DFT results

LDA predicts that neutral antisite P on the Al sublattice in Ga$_{3}$Al$_{2}$P$_{3}$Sb$_{2}$ (Cm) (vs. pure elements, 30 atoms/cell) (remark: doubtful: it includes the strain energy of another functional's geometry) has an E$_{form}$ of 2.59 eV. vdW-DF-C09 gives a neutral missing Ge atom in Hf$_{4}$GeSi (I422) (vs. pure elements, 24 atoms/cell) (remark: doubtful: it includes the strain energy of another functional's geometry) an E$_{form}$ of 3.71 eV. PBEsol gives a neutral As vacancy in Sn6As2Se3S (P-1) (36-atom cell, from the pure elements) an E$_{form}$ of 0.55 eV. PBEsol predicts that a neutral missing P atom (site 5 of 5) in InGa$_{4}$P$_{5}$ (R3m) (vs. pure elements, 30 atoms/cell) has an E$_{form}$ of 3.11 eV. LDA predicts that neutral antisite P on the As sublattice (site 3 of 4) in In$_{7}$PAs$_{4}$Sb$_{2}$ (P1) (vs. pure elements, 28 atoms/cell) (remark: doubtful: it includes the strain energy of another functional's geometry) has an E$_{form}$ of 0.12 eV. PET-OMat-S (machine-learned potential) gives a neutral missing Sc atom (13-fold site) in Sc$_{3}$Se (P1) (32-site supercell, μ_Sc at the Sc-rich limit) an E$_{form}$ of 1.10 eV. HSE06 predicts that neutral antisite Ag on the Sr sublattice (4-fold site) in Sr$_{3}$Ag$_{2}$ (R$\bar{3}$) (30-site supercell, μ_Ag at the Ag-rich limit) (remark: doubtful: it includes the strain energy of another functional's geometry) has an E$_{form}$ of 0.55 eV. r2SCAN gives a neutral missing Zr atom in MgZrAuAg (F$\bar{4}$3m) (vs. pure elements, 32 atoms/cell) an E$_{form}$ of 1.59 eV.